DFT results

crystal & functional & remark & result \\
\hline
reaction Al(N(CH$_{3}$)$_{2}$)2* + CuCl* → Al(N(CH$_{3}$)$_{2}$)2Cl* + Cu* on Al/Cu-terminated θ-CuAl$_{2}$(101) & rev-vdW-DF2 & - & copper-chlorine distance in the activated complex (bond being broken) 2.33 Å; Al-Cl bond length in the transition state (forming bond) 2.80 Å; transition-state imaginary-mode wavenumber with immobile slab atoms, sign dropped 68 cm-1; transition-state net Bader charge of the adsorbate -1.00 e; change in forward activation energy on including zero-point energy -0.02 eV \\
reaction CuCl* + Al* → AlCl* + Cu* on Al/Cu-terminated η2-CuAl(001) (axes b < c < a) & rev-vdW-DF2 & the saddle is only one stage's, and another may be higher; DFT didn't follow the whole path & copper-chlorine distance in the activated complex (bond being broken) 2.18 Å; Cl-Al bond length in the transition state (forming bond) 3.09 Å; transition-state imaginary-mode wavenumber with immobile slab atoms, sign dropped 59 cm-1; transition-state net Bader charge of the adsorbate -0.53 e; change in forward activation energy on including zero-point energy -0.02 eV \\